Calculated properties

According to HISS, monoclinic Hf3Ti2Se10 (C2/m, no. 12) has a calculated smallest direct gap of 1.041 eV.
At the r²SCAN+rVV10 level, monoclinic Tl2HfSe3 (P2_1/m, no. 11) shows a hole mass (harmonic mean over directions) of 0.303 m_e.
At the AM05 level, Pb substituting for B in Mg3BN3 (P4/mmm) (1 in 8) (remark: doubtful: it includes the strain energy of another functional's geometry) shows a substitution energy of 6.65 eV.
At the HSE06 level, a neutral barium monovacancy (VBa) in monoclinic BaSrTiSe4 (P2_1/m, no. 11) (28-site supercell, all Δμ = 0 relative to the elemental phases) (remark: doubtful: it includes the strain energy of another functional's geometry) shows a formation energy of 7.66 eV.
At the r2SCAN level, tetragonal Ba2PtZn3Ga4 (P-4m2, no. 115) shows a density of states within about 0.4 eV of the Fermi level of 0.437 states/eV per atom.
According to PBEsol, orthorhombic NbRu4CuAl4 (Amm2, no. 38) has an elastic Debye temperature of 489.0 K.
According to PBEsol, a (001)-oriented slab of Nb2VC2 (approximately 11 Å thick, indexed in the ordered unit cell, with Ta on the outermost V sites) has a mean distance to the nearest neighbour of 2.045 Å, a height between the outermost atoms of 10.02 Å and a distance from a replaced site to the nearest atom of the rest of the film of 1.968 Å.
At the SevenNet-0 (machine-learned potential) level, tetragonal Ru2CoAl3 (I4/mmm, no. 139) shows a bulk modulus of 183 GPa.
At the LDA+SOC level, trigonal SrRuNiO6 (P312, no. 149) shows a density of states within about 0.2 eV of the Fermi level of 0.729 states/eV per atom, a largest spin moment on one atom of 0.826 μB and a largest orbital moment on one atom, in size of 0.037 μB.
At the r2SCAN level, Si substituting for P in KMoPO5Cl (P4/nmm) (1 in 4) shows a net spin moment of the cell of 3 μB.
According to r²SCAN+SOC, a neutral Sc vacancy in ScZrRh6 (P4/mmm) (32-atom cell) has a density of states within about 0.4 eV of the Fermi level of 0.892 states/eV per atom.
According to HSE06, Sc3Au2CuZn3 (P-62m) has a calculated band gap of 0.00 eV.
According to EAM (force field), rhombohedral Pt2PdNi4 (R3m, no. 160) has an elastic constant C44 of 53.62 GPa, a Poisson's ratio (Hill average) of 0.351, a longitudinal speed of sound in a polycrystal of 4.263 km/s, a transverse speed of sound in a polycrystal of 2.042 km/s and an elastic Debye temperature of 292.2 K.
At the HISS level, the (11-20) surface of RbHgTlCl6 (P312) (10.2 Å film) shows a calculated band gap of 3.94 eV.
At the TASK level, monoclinic RbLiCuAs (P2_1/m, no. 11) shows a mean electron effective mass of 0.38 electron masses.
At the SG4 level, an aluminum atom occupying a tin lattice site (AlSn) (site 1 of 3) in orthorhombic La2Pd3ZnSn4 (C222, no. 21) (1 out of 12) shows a substitution energy of -0.08 eV.
At the PBEsol level, a neutral tantalum monovacancy (VTa) in tetragonal YTaCo4B4 (P4/mmm, no. 123) (40-site supercell, all Δμ = 0 relative to the elemental phases) shows a formation energy of 4.18 eV.
At the r2SCAN level, the monoclinic MgLa2IrO6 (010) surface (P2_1/c, no. 14) (t_film = 5.6 Å) shows a largest spin moment on one atom of 0.505 μB.
At the r2SCAN level, In4AlN2As3 (P1) shows a density of states within about 0.4 eV of the Fermi level of 0.105 states/eV per atom.
At the SOGGA level, the (10-10) surface of Rb2LiTiCl6 (P-3m1) (12.1 Å film) shows a work function of 3.31 eV.
According to r2SCAN, monoclinic ZnSiP2 (C2, no. 5) has a volume of 18.9 Å³ per atom.
At the HSE06 level, triclinic CuB2SnO6 (P-1, no. 2) shows a calculated gap between filled and empty levels of 3.910 eV and a largest spin moment on one atom of 0.806 μB.
At the r2SCAN level, monoclinic Y2Sc4Al3InN10 (C2/m, no. 12) shows a volume of 11.3 Å³ per atom.
According to rev-vdW-DF2, a magnesium atom occupying a niobium lattice site (MgNb) (11-fold site) in orthorhombic Nb5Si3 (Fmmm, no. 69) (1 out of 20) has a density of states within about 0.4 eV of the Fermi level of 0.408 states/eV per atom.
At the r²SCAN+rVV10 level, a neutral oxygen interstitial (O_{i}) in monoclinic RaMn2O3 (C2/m, no. 12) (36-site supercell, all Δμ = 0 relative to the elemental phases) (remark: doubtful: it includes the strain energy of another functional's geometry) shows a formation energy of -1.87 eV.
At the PBEsol level, tetragonal CuSn4 (P4/nbm, no. 125) shows a volume of 23.3 Å³ per atom.
At the MS0 level, the monoclinic PdAgO2 (100) surface (C2/m, no. 12) (t_film = 17.2 Å) shows an electron affinity of 3.90 eV.
According to HSE06, a neutral ruthenium monovacancy (VRu) (site 2 of 2) in rhombohedral PbSnRu2O6 (R3, no. 146) (30-atom supercell) (remark: doubtful) has a net spin moment of the cell of 4.873 μB and a largest spin moment on one atom of 1.452 μB.
At the rMS-RPBEl level, Zr3Sc3Sn2 (Fmmm) shows a density of states within about 0.4 eV of the Fermi level of 1.227 states/eV per atom and an energy of mixing from Sc3Sn and Zr3Sn in the Pm-3m structure of 10.56 meV/atom.
According to MACE-MPA-0+D3(BJ) (machine-learned potential), Sr8N4O (F-43m) has a longitudinal speed of sound in a polycrystal of 4.248 km/s, a transverse speed of sound in a polycrystal of 2.259 km/s and an elastic Debye temperature of 260.3 K.
At the PBEsol level, a neutral cobalt monovacancy (VCo) (site 2 of 3) in monoclinic FeCo3B4 (Pm, no. 6) (32-atom supercell) shows a density of states within about 0.4 eV of the Fermi level of 0.608 states/eV per atom, a spin polarisation near the Fermi level of -20.56 %, a net spin moment of the cell of 2.743 μB and a largest spin moment on one atom of 0.769 μB.
At the r2SCAN level, a cadmium atom occupying a gold lattice site (CdAu) in tetragonal YAu2 (I4/mmm, no. 139) (1 out of 18) shows a substitution energy of 0.89 eV.